Computed values

Formula & Symmetry & Functional & Remark & Top optical phonon [cm-1] \\
\hline
LuAg & Pm-3m & PET-MAD-S 1.6 (machine-learned potential) & without LO-TO splitting & 112 \\